{"formula": "Sc16Ge7SbSe32", "sg": "P-43m", "xc": "HSEsol", "net magnetic moment [μB per atom]": 0.00}
{"formula": "CoHF3", "sg": "P2_1/c", "xc": "r2SCAN+rVV10", "net magnetic moment [μB per atom]": 0.00}
{"formula": "Gd2Te5", "sg": "Cmcm", "xc": "r2SCAN+rVV10", "remark": "the magnetic order is undecided", "net magnetic moment [μB per atom]": 0.00}
{"formula": "Os3Ge", "sg": "P4/mmm", "xc": "DFT-r2SCAN", "net magnetic moment [μB per atom]": 0.00}
{"formula": "Ag16ZnB15Se32", "sg": "I-4", "xc": "r2SCANh", "net magnetic moment [μB per atom]": 0.00}
{"formula": "Y3Cu2", "sg": "Cmmm", "xc": "DFT-r2SCAN", "net magnetic moment [μB per atom]": 0.00}
{"formula": "Zn2Co3O8", "sg": "C2/m", "xc": "DFT-r2SCAN", "remark": "the magnetic order is undecided", "net magnetic moment [μB per atom]": 0.23}
{"formula": "Li2GeO3", "sg": "Cmc2_1", "xc": "DFT-HSE06", "net magnetic moment [μB per atom]": 0.00}
{"formula": "russellite Bi2WO6", "xc": "DFT-r2SCAN", "net magnetic moment [μB per atom]": 0.00}
{"formula": "CePtBi", "sg": "F-43m", "xc": "DFT-r2SCAN", "net magnetic moment [μB per atom]": 0.00}
{"formula": "wolframite NiWO4", "xc": "r2SCAN+U+rVV10", "net magnetic moment [μB per atom]": 0.00}
{"formula": "Y5Ge2Sb2", "sg": "Cmce", "xc": "r2SCAN+rVV10", "net magnetic moment [μB per atom]": 0.00}
{"formula": "Pt4Cu5", "sg": "I4/mmm", "xc": "DFT-r2SCAN", "net magnetic moment [μB per atom]": 0.00}
{"formula": "Pr2CoGa4Si2", "sg": "I4/mmm", "xc": "DFT-r2SCAN", "remark": "4f moments left out", "net magnetic moment [μB per atom]": 0.00}
{"formula": "YMoO3", "sg": "Pnma", "xc": "DFT-r2SCAN", "net magnetic moment [μB per atom]": 0.00}
{"formula": "Ag2InGaS4", "sg": "I-4", "xc": "DFT-r2SCAN", "net magnetic moment [μB per atom]": 0.00}
{"formula": "YZr4N6", "sg": "Cmcm", "xc": "r2SCAN+rVV10", "net magnetic moment [μB per atom]": 0.00}
{"formula": "CaAu6Ge2", "sg": "P4/mmm", "xc": "DFT-r2SCAN", "net magnetic moment [μB per atom]": 0.00}
{"formula": "Zr3Sn2", "sg": "P4/mbm", "xc": "DFT-r2SCAN", "net magnetic moment [μB per atom]": 0.00}
{"formula": "Ba4Nb2O9", "sg": "P321", "xc": "DFT-HSE06", "net magnetic moment [μB per atom]": 0.00}
{"formula": "AgGe3Te4", "sg": "Pm", "xc": "DFT-r2SCAN", "net magnetic moment [μB per atom]": 0.00}
{"formula": "Na3Os4O12", "sg": "Im-3", "xc": "r2SCAN+rVV10", "net magnetic moment [μB per atom]": 0.00}
{"formula": "KFeH4P4O14", "sg": "P-1", "xc": "r2SCAN+rVV10", "net magnetic moment [μB per atom]": 0.00}
{"formula": "SmTiNi", "sg": "P4/nmm", "xc": "DFT-r2SCAN", "remark": "4f moments left out", "net magnetic moment [μB per atom]": 0.00}
{"formula": "Hf3AlC2 MAX phase", "sg": "P63/mmc", "xc": "DFT-r2SCAN", "net magnetic moment [μB per atom]": 0.00}
{"formula": "Sb2TeO6", "sg": "C2/c", "xc": "DFT-HSE06", "net magnetic moment [μB per atom]": 0.00}
{"formula": "Tb3GeSe2", "sg": "Immm", "xc": "DFT-r2SCAN", "remark": "4f moments left out", "net magnetic moment [μB per atom]": 0.00}
{"formula": "NaNd3MnTi3O12", "sg": "P1", "xc": "r2SCAN+U", "remark": "4f moments left out", "net magnetic moment [μB per atom]": 0.00}
{"formula": "CsHoCdTe3", "sg": "Cmcm", "xc": "r2SCAN+rVV10", "remark": "4f moments left out", "net magnetic moment [μB per atom]": 0.00}
{"formula": "RbGa7", "sg": "R-3m", "xc": "DFT-r2SCAN", "net magnetic moment [μB per atom]": 0.00}
{"formula": "Cu2ZnSiTe3S", "sg": "Cm", "xc": "r2SCAN+rVV10", "net magnetic moment [μB per atom]": 0.00}
{"formula": "Ba2In", "sg": "Pnma", "xc": "r2SCAN+rVV10", "remark": "the magnetic order is undecided", "net magnetic moment [μB per atom]": 0.11}